Computed values

SnPtS2Se2 (C2/m, monoclinic), +1.6% strain along the [001] axis, no transverse cell relaxation / r2SCAN+D3(BJ) (remark: without LO-TO splitting) / highest Γ-point phonon frequency 322 1/cm